Computed values

rhombohedral NaSn6Ge24MoTe32 (#160) by r2SCAN+rVV10 -> ρ 6.12 g/cm^3, energy above the convex hull of competing phases 59 meV/atom, atomisation energy per atom 3.30 eV per atom, density of states at the Fermi energy 0.00 per eV per atom
rhombohedral Cu2Ti12Li6B32Br (#166) by DFT (r2SCAN) -> ρ 3.62 g/cm^3, atomisation energy per atom 5.99 eV per atom, density of states at the Fermi energy 0.115 per eV per atom
B2 ZrCo (Pm-3m), (210) surface by DFT (r2SCAN) -> work function 3.92 eV
GeAs2O7 (P21/c) by DFT (r2SCAN) -> net magnetization 0.00 μB per atom
PdRuSbTe3 (Pca21), (100) surface by r2SCAN+rVV10 -> work function 4.73 eV
(0 1 1) monoclinic PtRhGe2 surface (#11), slab: large by RPBE -> Ead of H using RPBE -0.10 eV, Ead of S using RPBE -0.41 eV, RPBE adsorption energy difference E_ads(H) − E_ads(S) 0.31 eV
TaIr3Pd2 (P-3m1) by DFT (r2SCAN) -> incompressibility 277 GPa
NaLi2Ga4SbTe6 (P1) by hybrid DFT (HSE06) -> theoretical bandgap 1.86 eV
monoclinic AlAu (#14) by DFT (r2SCAN) -> ρ 10.64 g/cm^3, energy above the convex hull of competing phases 60 meV/atom, atomisation energy per atom 3.86 eV per atom, density of states at the Fermi energy 0.25 per eV per atom [experimental value: AlAu (monoclinic B31, P21/m): density 10.7 g/cm³]
cubic Sc4C3 (#220) by hybrid DFT (HSE06) -> theoretical bandgap 0.97 eV
triclinic Ba12Sr4Ca7Mo8O48B (#1) by hybrid DFT (HSE06) -> average volume per atom 14.6 Å³/atom
orthorhombic Zn3Mg3Li8S10 (#25) by DFT (r2SCAN) -> average volume per atom 18.1 Å³/atom
monoclinic CuK4Cl5 (#12) by DFT (r2SCAN) -> stabilisation energy of the self-trapped hole relative to the delocalised hole 1.16 eV, ε_STH − ε_VBM 1.98 eV
Sr16Sn7PoO32 (P2/m) by DFT (r2SCAN) -> net magnetization 0.00 μB per atom
Zr3Al (Pm-3n), (211) surface by DFT (r2SCAN) -> work function 3.64 eV
rhombohedral La4NaAs2Te3 (#166) by DFT (r2SCAN) -> surface energy for the energetically favored orientation and termination 0.36 J/m^2, work function Φ for the most stable facet and termination 2.54 eV
cubic Ru31Ti17Ge16 (#217) by DFT (r2SCAN) -> shear modulus G 127 GPa, Young's modulus 324 GPa
rhombohedral Ga5In3Zn8O20 (#160) by DFT (r2SCAN) -> ρ 6.16 g/cm^3, energy above the convex hull of competing phases 34 meV/atom, atomisation energy per atom 4.33 eV per atom
orthorhombic CdCs2Te2 (#72), lithium at the cadmium position (Li_Cd) by r2SCAN+rVV10, against HSE06's band edges -> acceptor ionization energy ΔEA from the valence band edge 0.79 eV, deepest defect transition level, from the nearer of the VBM and CBM 0.79 eV
tetragonal ScCsO2 (#129) by AFQMC on cohesion (with the RPA's size correction) -> cohesive energy from auxiliary-field quantum Monte Carlo 5.41 eV per atom, proportion of the cohesion energy arising from correlation effects 36 %
orthorhombic MgGeN2 (#33) by DFT (r2SCAN) -> incompressibility 162 GPa
(11-20) rhombohedral Zr15CrO6N18 surface (#146), no spin by DFT (r2SCAN) -> surface energy 1.47 J/m^2
rhombohedral Sn2Cs2O3 (#166) by hybrid DFT (HSE06) -> theoretical bandgap 1.69 eV
(3 1 0) orthorhombic Zn2HgSi3As6 surface (#33) by DFT (r2SCAN) -> surface energy 0.61 J/m^2